Computed values

crystal, system, theory, remark, initial-state shift in the 1s binding energy of one carbon atom caused by the defect centered 3.1 Å away [eV], initial-state shift in the 2p binding energy of one silicon atom caused by the defect centered 3.2 Å away [eV], initial-state shift in the 1s binding energy of one oxygen atom caused by the defect centered 3.2 Å away [eV], initial-state shift in the 2p binding energy of one silicon atom caused by the defect centered 3.3 Å away [eV], initial-state shift in the 1s binding energy of one oxygen atom caused by the defect centered 3.3 Å away [eV], initial-state shift in the 1s binding energy of one oxygen atom caused by the defect centered 3.4 Å away [eV]
N-incorporated SiO₂ on the polar surfaces of 4H-SiC, "O vacancy (charge +2; 2.3 Å into the amorphous SiO2 from the interface at the C face (000-1) of 4H-SiC; nearest its centre are Si at 2.0 Å, O at 2.0 Å and O at 2.3 Å) in a stack", PBEsol on HSE06 geometries, atoms' shifts narrowly missed their lab check; one small model of the interface, 1.10, 1.20, 1.33, 0.96, 0.91, 0.66